DFT results

Crystal	Case	Theory	Remark	log10 of the reactive sticking coefficient at 300 °C, neglecting site blocking by the layer
reaction Ru(cymene)(chd)* → Ru(cymene)* + chd* on Ru(10-15) precovered with 5.9 O per nm²	1.69 nm² cell, chd: 1,3-cyclohexadiene, cymene: p-cymene	harmonic transition-state theory on RPBE//rev-vdW-DF2	the barrier may be far too high, as the path may not begin at the reactant's lowest pose; the layer rearranges into a higher form than its reference, and a lower one may exist; the search may have missed a lower arrangement of the layer; may be too fast, as any rise to the separated fragments isn't counted	-15.0
the reaction BH3* → BH2* + H* on Mo(321) precovered with 7.2 Cl per nm²	1.11 nm² cell	harmonic transition-state theory on rev-vdW-DF2	this method missed its lab check on clean surfaces' barriers; the layer rearranges into a higher form than its reference, and a lower one may exist; any barrier to entering the layer is left out	0.0